Simulation summary

Task: estimate the r²SCAN result for an O atom (bonded to 2 Ga and 2 Zn; 3.50 Å from the defect) at an O vacancy (charge 0; the missing O was bonded to 1 In, 1 Ga and 2 Zn; nearest metals In at 1.5 Å, Zn at 1.8 Å, Ga at 2.0 Å, Zn at 2.5 Å and Ga at 3.6 Å) in In-Ga-Zn oxide (amorphous, 1:3:2 metal atomic ratio) (remark: such values missed their lab check; a learned potential made the glass).
Answer: electric quadrupole coupling constant C_Q of the O-17 nucleus 1.77 MHz and asymmetry parameter η of the electric field gradient tensor 0.60

Q: What does HSE06 give for the Si-Si pair (Si$_{Zr}$–Si$_{Zr}$) in monoclinic zirconium(IV) oxide (charge +1, spin 1/2, about C1 symmetry, nucleus: O with 4 Zr at 2.15 to 2.37 Å, 2.5 Å from the atom with the most spin)?
A: The smallest-magnitude principal value of the ¹⁷O hyperfine tensor is -7.25 MHz, the oxygen-17 hyperfine interaction tensor eigenvalue with the middle absolute value is -7.40 MHz, the ¹⁷O A-tensor eigenvalue of largest magnitude is -28.3 MHz and the core spin-polarisation contribution to A$_{iso}$(¹⁷O) is 5.61 MHz.

Task: estimate the PBEsol on HSE06 geometries result for an N vacancy with added O (charge 0; spin moment 1 μB; 1.4 Å into the GaN from the interface at the Ga face (0001) of GaN; nearest its centre are O at 0.0 Å, Ga at 2.0 Å and Ga at 2.0 Å) in a stack of polar-oriented GaN with SiO$_2$ overlayers (remark: atoms' shifts narrowly missed their lab check; one small model of the interface).
Answer: initial-state shift in the 2p binding energy of one gallium atom caused by the defect centered 3.6 Å away 0.10 eV

Task: estimate the r²SCAN result for a Ga atom (bonded to 4 O at 1.84 to 1.90 Å) (the higher in coupling of 2 such) in In-Ga-Zn oxide (amorphous, 2:3:1 metal atomic ratio) (defect-free, melt-quenched sample 6) (remark: such values missed their lab check; a learned potential made the glass).
Answer: ⁷¹Ga QCC (C_Q) 14.0 MHz and asymmetry parameter η of the electric field gradient tensor 0.42

Task: estimate the PBEsol on HSE06 geometries result for the Co-Zn pair (Co$_{i}$–Zn$_{Si}$) in c-elemental silicon (charge 0, spin 1/2, about Cs symmetry, nucleus: Si with 4 Si at 2.34 to 2.36 Å, 4.8 Å from the atom with the most spin) (remark: the ground state is unsure; may be spin-contaminated; the isotropic part lacks core polarization).
Answer: isotropic HFCC of ²⁹Si 7.78 MHz and axial spin-dipolar term b of the ²⁹Si A-tensor (A∥ = a$_{iso}$ + 2b) 1.67 MHz

Task: estimate the LAK on r2SCAN geometries result for an O atom (bonded to 3 Ga; 3.82 Å from the defect) at an O vacancy (charge +2; the missing O was bonded to 3 Ga; nearest metals Ga at 2.4 Å, Ga at 2.7 Å, Ga at 2.8 Å, Ga at 3.0 Å and Ga at 3.0 Å) in amorphous Ga$_2$O$_3$ (a-Ga$_2$O$_3$) (remark: such values missed their lab check; a learned potential made the glass).
Answer: electric quadrupole coupling constant C_Q of the O-17 nucleus 5.54 MHz

Q: What does r2SCAN+rVV10 give for silver (100) surface, bare before adsorption, with 24.1 × 10¹⁴ F atoms/cm² adsorbed (1.33 nm² slab cell) (remark: a rebuilt layer, which a real surface needn't reach; from a provisional projection)?
A: The mean ICOHP before the modification step for the back bonds to silver that remain intact, at a lifted surface silver atom bonded to 3 of the added fluorine atoms is -0.63 eV and the ICOHP averaged over the remaining back bonds to Ag after the modification step, for a lifted surface Ag bonded to 3 of the added F atoms is -0.56 eV.

Q: What does r²SCAN give for an O atom (bonded to 1 In and 2 Ga; 2.82 Å from the defect) at an O vacancy (charge +2; the missing O was bonded to 1 Ga and 3 Zn; nearest metals Zn at 2.3 Å, Zn at 2.4 Å, Zn at 2.6 Å, Ga at 3.0 Å and Zn at 3.4 Å) in In-Ga-Zn oxide (amorphous, 2:1:3 metal atomic ratio) (remark: such values missed their lab check; a learned potential made the glass)?
A: The electric quadrupole coupling constant C_Q of the O-17 nucleus is 5.11 MHz and the asymmetry parameter η of the electric field gradient tensor is 0.41.

Task: estimate the RPBE result for strontium difluoride [Fm-3m, cubic] (CaF2-type, under pure shear stress on (001) along [100]) (remark: the same calculation in r2SCAN missed its lab check; in r2SCAN an instability sets in before the peak).
Answer: τ$_{ideal}$ (true shear stress, first peak) 6.33 GPa

Task: estimate the rev-vdW-DF2 result for solid Os(C7H7O)(C5H5) (C7H7O has SMILES CC([O-])=C1C=CC=C1) (molecular crystal, space group P21/c, Z = 4 in the primitive cell, hypothetical structure based on the Ru analogue) (remark: this method missed its lab check on differences between like compounds; this functional's sublimation energies depend on the pseudopotentials).
Answer: sublimation energy excluding zero-point and thermal contributions 115.8 kJ mol⁻¹, molar sublimation enthalpy Δ_subH_m(298 K) 109.5 kJ mol⁻¹, crystal dissociation energy into unrelaxed monomers 120.2 kJ mol⁻¹ and energy of the gas-phase optimised molecule relative to the isolated molecule in its crystal conformation -4.4 kJ mol⁻¹

Task: estimate the r2SCAN ΔSCF on r2SCAN+rVV10 geometries result for an O atom (bonded to C, and to Ta of the surface) of intact adsorbed EtCOOH on bare cubic TaN(100), distorted (coverage 0.65 per nm²) (remark: not checked against measurements; the thin slab distorts; the surface is metastable, as it has a lower form; the slab is probably too thin, so it may be 0.4 eV off; at best metastable, as a reacted form is lower).
Answer: core-level O 1s binding-energy shift (relative to O bonded to C in gaseous EtCOOH, after adding the adsorbate-free surface's work function) -2.95 eV, initial-state part of the O 1s shift (relative to O bonded to C in gaseous EtCOOH, after adding the adsorbate-free surface's work function) -0.02 eV and final-state (screening) part of the O 1s shift (relative to O bonded to C in gaseous EtCOOH, after adding the adsorbate-free surface's work function) -2.93 eV

Q: What does r2SCAN on HSE06 geometries give for the F-Zr pair (F$_{i}$–Zr$_{In}$) in bixbyite diindium trioxide (charge +1, spin 1/2, on the In site with 6 O at a mean 2.19 Å, about C1 symmetry, nucleus: Zr with 6 O at 2.08 to 2.19 Å and 1 F at 2.09 Å, part of the defect, 2.14 Å from the atom with the most spin) (remark: a lower, rearranged state exists)?
A: The ⁹¹Zr nuclear quadrupole coupling constant (NQCC) is 28.1 MHz and the N↑ − N↓ in the atom's Voronoi cell is -0.012 electrons.

Q: What does PBEsol on HSE06 geometries give for Pt on Ga's site in wurtzite GaN [P63mc] (charge -1, spin 1, about C3v symmetry, nucleus: Ga with 4 N at 1.91 to 1.97 Å, 3.18 Å from the atom with the most spin, mean of 6 alike) (remark: the isotropic part lacks core polarization)?
A: The isotropic hf interaction constant a of ⁶⁹Ga is -7.33 MHz and the ⁶⁹Ga anisotropic hyperfine parameter b (A∥ = a + 2b) is 1.02 MHz.

Task: estimate the HSE06 result for the vacancy-Cl pair (V$_{Si}$–Cl$_{C}$) in 4H-carborundum (at the h site of C and the k site of Si, spin moment 2 μB in charge state +1 and 1 μB in charge state 0) (remark: the spin is unsure; such values missed their lab check).
Answer: 0 K emission peak width (FWHM) for capture of a VBM hole by the 0 charge state 0.36 eV

Q: What does r2SCAN on HSE06 geometries give for the Y-La pair (Y$_{Al}$–La$_{Al}$) in corundum (aluminum(III) oxide) (charge +1, spin 1/2, about C1 symmetry, nucleus: O with 4 Al at 1.86 to 1.98 Å, 2.61 Å from the atom with the most spin) (remark: in a test radical the isotropic part was over 25% off the all-electron value)?
A: The a$_{iso}$(¹⁷O) is -3.73 MHz and the ¹⁷O anisotropic HFCC A$_{aniso}$ (A∥ = A$_{iso}$ + 2A_aniso) is -4.62 MHz.

Q: What does optB86b-vdW on r2SCAN geometries give for Rh migration by the vacancy mechanism in Ti2N [P42/mnm] (on Ti's site, paired with a vacancy of Ti) (remark: not checked against measurements)?
A: The E$_b$(solute–vacancy), with E$_b$ > 0 for attraction is 0.53 eV.

Task: estimate the r2SCAN with HSE06 band edges + a polaron self-interaction correction result for Gd on Al's site in rhombohedral LaAlO3 [R-3c] (in the growth that favours it most, with chemical potentials relative to the elements of -0.93 eV for Gd and -0.43 eV for Al) (remark: not converged with the cell's size; the guest's 4f shell is frozen; not checked against measurements).
Answer: defect formation energy of the +1 charge state for E$_F$ at the valence band edge 2.76 eV

Task: estimate the PBEsol on HSE06 geometries result for Ag replacing Hf (Ag$_{Hf}$) in hafnium zirconate [Pc, monoclinic] (polar orthorhombic phase, Hf and Zr in alternate (001) planes, charge +1, spin 1, about C1 symmetry, nucleus: Ag with 5 O at 1.98 to 2.52 Å, part of the defect, 2.52 Å from the atom with the most spin) (remark: transition-metal guests' couplings missed their lab check; a lower, rearranged state exists; the orbital term is left out, and may be large).
Answer: (A$_∥$ − A$_{iso}$)/2 for ¹⁰⁷Ag -3.75 MHz

Q: What does r2SCAN molecular dynamics give for the W primary knock-on atom (PKA) in tungsten(IV) selenide (2H, bonded to 6 Se, 150-atom periodic cell, 0 K, lattice optimised with r2SCAN+rVV10, PKA direction about 3° off a bond, pointed at that neighbour, 3° from the closest bond, 131° off the c axis, path 0.1 Å from the Se atom lying 2.5 Å ahead) (remark: not checked against measurements; from the kinematics of one head-on collision with a free atom)?
A: The threshold H ion energy for any lasting displacement damage is 756 eV, the threshold He ion energy for any lasting displacement damage is 197 eV, the threshold B ion energy for any lasting displacement damage is 78.2 eV, the threshold F ion energy for any lasting displacement damage is 48.3 eV, the threshold Ar ion energy for any lasting displacement damage is 28.0 eV and the threshold As ion energy for any lasting displacement damage is 19.9 eV.

Task: estimate the ωB97M-V/SMD//B3LYP-D4 result for the wet-etch step in which HF and H$_3$O⁺ in water jointly break the Si-N bond of the SiCN cluster model SiF$_3$-N(CH$_3$)$_2$ (3 additional explicit water molecules, 1 M preassociated etchant, alternative associative pathway, not the lowest path found) (remark: this method missed its lab check; ωB97M-V's Si-N barriers are far below those from measured etch rates).
Answer: maximum Gibbs energy rise from the reactants or any minimum to a later transition state at 25 °C 70.8 kJ mol⁻¹

Task: estimate the LDA result for polar orthorhombic (Pca21) ZrO2 with Zn on 3.12% of the cation sites and compensating vacancies on 1.56% of the O sites ((111) film at 0% biaxial strain, one quasi-random Zr31ZnO63 cell, uniform polarization reversal with the polar and spacer layers swapping roles) (remark: the same calculation in r2SCAN+rVV10 missed its lab check; real films switch at far lower fields).
Answer: E$_c$,int from the path's maximum slope, forward direction 8.4 MV/cm and backward intrinsic coercive field (maximum-slope estimate from the switching path) 6.6 MV/cm

Task: estimate the DD-PBE0 on HSE06 geometries result for the H-Sc pair (H$_{i}$–Sc$_{Mg}$) in rock-salt magnesium monoxide (charge +1, spin 1/2, about C3v symmetry, nucleus: Sc with 1 H at 1.93 Å and 6 O at 2.11 to 2.13 Å, part of the defect, 1.93 Å from the atom with the most spin) (remark: transition-metal guests' couplings missed their lab check; this charge is never the stable one).
Answer: scandium-45 isotropic hyperfine constant -10.8 MHz and (A$_∥$ − a$_{iso}$)/2 for the ⁴⁵Sc nucleus 7.61 MHz

Q: What does r²SCAN give for the 12 O atoms (those within 4 Å of the defect) at an O vacancy (charge +2; the missing O was bonded to 1 In and 2 Ga; nearest metals In at 2.3 Å, Ga at 2.3 Å, Ga at 2.4 Å, In at 2.9 Å and In at 3.4 Å) in In-Ga-Zn oxide (amorphous, 3:2:1 metal atomic ratio) (remark: not checked against measurements; a learned potential made the glass; includes a lasting rearrangement of the glass; without the cell's charged background, about 0.2 eV higher per unit of positive charge)?
A: The mean O 1s binding energy shift in the initial-state approximation, relative to the same atoms without the defect is 0.27 eV.

Task: estimate the r2SCAN+rVV10 result for the etch step (*N)2(*NH)Si(OCH3) + HF(g) → (*N)2SiF(OCH3)···*NH2 (HF adding across the Si-N back bond (to *NH)) on β-Si3N4(0001) with 6.0 NH2 and 6.0 NH per nm² (1.50 nm² cell) (remark: this method missed its lab check on barriers).
Answer: E(TS) − E(adsorbed reactants) 1.45 eV

Q: What does r2SCAN molecular dynamics give for the recoil ejection of H from the surface of initially bare Ge(100), with buckled dimers (p(2×2)), then modified (added HF: 3.1 per nm²) (kick along the outward normal to the H atom, which has 1 H-Ge bond to the surface and lies 0.12 Å below the highest atom, 1.28 nm² cell at 0 K, one trajectory after a recoil of 3.308 eV)?
A: The E$_{kin}$,⊥ of the H atom at 2.27 fs is 2.25 eV, the E$_{kin}$,⊥ of the H atom at 5.34 fs is 0.96 eV, the E$_{kin}$,⊥ of the H atom at 9.99 fs is 0.41 eV and the E$_{kin}$,⊥ of the H atom at 16.6 fs is 0.20 eV.

Q: What does r2SCAN on HSE06 geometries give for Ta on Sn's site next to a vacancy of Sn in rutile SnO2 [P42/mnm] (charge -2, spin 1/2, about C1 symmetry, nucleus: O with 2 Sn at 2.07 to 2.10 Å, with the most spin) (remark: in a test radical the isotropic part was over 25% off the all-electron value)?
A: The a$_{iso}$(¹⁷O) is -100 MHz and the ¹⁷O anisotropic HFCC A$_{aniso}$ (A∥ = A$_{iso}$ + 2A_aniso) is -125 MHz.

Q: What does r2SCAN on r2SCAN+rVV10 geometries give for a C atom (in C2H6Al; bonded to 3 H and Al; C-Al 1.97 Å) of the adsorbed product of the step O-H* + AlMe3 → O-AlMe2* + CH4 on hydroxylated bixbyite Y2O3(111), with 3.1 bridging OH per nm² (coverage 0.52 per nm²) (remark: the product may have lower forms)?
A: The ground-state QTAIM charge of C is -0.70 e, the net Bader charge of the core-ionized carbon atom, core-hole charge included is -1.36 e and the number of electrons gained by the adsorbate on core-hole formation from Bader analysis, which overestimates the charge transfer is 0.10.

Q: What does r²SCAN give for indium monophosphide [P6$_3$mc, hexagonal] (wurtzite, uniaxial tension along [10-10], all other stress components relaxed)?
A: The small-strain Young's modulus is 93 GPa.

Q: What does PBEsol on r2SCAN geometries give for Sb replacing Ru (Sb$_{Ru}$) in ruthenium monoaluminide [Pm-3m, cubic] (Δμ$_i$ ≤ 0 and vacancy E$_f$ ≥ 0 as the only bounds on the rich limits, no limits from other compounds) (remark: not checked against measurements; may not be converged with the cell's size)?
A: The dissolution energy of Sb from bulk Sb (Ru-rich) is 1.50 eV and the dissolution energy of Sb from bulk Sb (Al-rich) is 0.24 eV.

Q: What does r²SCAN give for an O vacancy near the interface of monoclinic HfO2(001) on amorphous SiO2 (2.6 Å into the monoclinic HfO2 from interface 2, total charge +1, reaction: H in the O vacancy → the vacancy + H on a nearby anion) (remark: one path at one site in one model; only H's modes are counted; not checked against measurements)?
A: The zero-point energy contribution to the forward reaction barrier for hydrogen (¹H) is 0.024 eV, the zero-point energy correction to the forward activation energy, with deuterium is 0.017 eV, the zero-point shift of the backward barrier, protium is -0.095 eV, the zero-point vibrational energy correction to the reverse activation barrier, deuterium isotope is -0.067 eV, the ZPE correction to the reaction energy (H) is 0.119 eV and the difference in zero-point energy between products and reactants, with deuterium is 0.084 eV.

Q: What does LAK on r2SCAN geometries give for an O atom (bonded to 1 In and 2 Ga; 3.90 Å from the defect) at interstitial H (charge +1; as a hydroxyl; nearest metals In at 2.6 Å, In at 2.8 Å, In at 2.8 Å, Ga at 3.3 Å and In at 3.6 Å) in In-Ga-O in the amorphous phase (In:Ga at. ratio 2:1) (remark: such values missed their lab check; a learned potential made the glass)?
A: The electric quadrupole coupling constant C_Q of the O-17 nucleus is 2.23 MHz.

Q: What does r2SCAN+rVV10 give for the etch step CH3Cl(g) → CH3 (on 1 Ge) + Cl (on 1 Si) (CH3Cl breaking its C-Cl bond) on unpassivated Si$_{0.5}$Ge$_{0.5}$(100), p(2×2) buckled-dimer reconstruction (A$_{cell}$ = 1.22 nm²) (remark: one random arrangement of the alloy)?
A: The zero-point vibrational energy (ZPVE) correction to the barrier height from the adsorbed state is -0.05 eV, the zero-point energy difference, transition state minus isolated reactants is -0.02 eV, the zero-point contribution to the adsorption energy of the reactant is 0.03 eV and the zero-point energy correction to the reaction energy relative to the separated reactants is -0.01 eV.